DFT results

| Crystal | Case | Theory | Bader charge of the I atom (defect charge +1) [e] |
|---|---|---|---|
| CdI2-type HfS2 | I on the S site (I_S) | r²SCAN+rVV10 | -0.49 |